Computed values

Within r2SCAN ΔSCF on r2SCAN+rVV10 geometries, a surface Hf atom (bonded to 6 O, and to N of the adsorbate; 1.5 Å below the adsorbate-free surface's top heavy atom) beside the adsorbed product of the step O-H* + O-Zr(NMe2)3* → (O)2Zr(NMe2)2* + HNMe2 (earlier: Zr(NMe2)4 binds at O-H and loses NMe2 as HNMe2) on hydroxylated monoclinic HfO2(-111), with 2.3 terminal OH and 2.3 bridging OH per nm² (coverage 0.76 per nm²) (remark: its lab check passed, but had no case like this; the product may have lower forms; less sure for a transition metal in a compound) is found to have a Hf 4f7/2 CLS relative to the substrate component of -0.08 eV, a Hf 4f7/2 initial-state shift vs. the substrate line of -0.07 eV and a relaxation contribution to the Hf 4f7/2 chemical shift with respect to the substrate peak of -0.01 eV. Within PBEsol on rescaled r2SCAN geometries, a freestanding 1.17 nm thick membrane with (10-10) surface orientation, made of Al3Pt2 [P-3m1] (10 atomic layers, Al-terminated on both sides, T = 300 K, transport along [1-210]) (remark: not checked against measurements) is found to have a Sharvin conductance per unit width of 5.29 G₀/nm, a specific ballistic conductance G_b/A of 0.352 ×10¹⁵ S/m², a ratio of ballistic conductance per cross-sectional area to that of the bulk of 0.725 and a conductivity ratio σ/σ_bulk assuming equal, constant relaxation times of 0.711. Within HSEsol, C on Al's site next to a vacancy of Al in α-Al2O3 [R-3c] (in its lowest form at each charge) (remark: the spin is unsure; not checked against measurements) is found to have a relaxation volume in charge state 0 of 4.5 Å3. a bilayer of ZrSSe (Se-Zr-S from the bottom) on GaSe with its upper layer shifted 5/6 of the cell's long diagonal from AbbA AbC stacking (sites lettered from the bottom, anions in capitals, strained to a common lattice, AbbA BcA is at 1/3) was studied in r2SCAN+rVV10 (remark: not checked against measurements), where its stacking energy relative to AbbA BcA equals 48.63 meV per unit cell, its interlayer spacing d (between the facing atomic planes) equals 3.566 Å and its change in electrostatic potential from the bottom vacuum to the top vacuum equals -29.9 mV.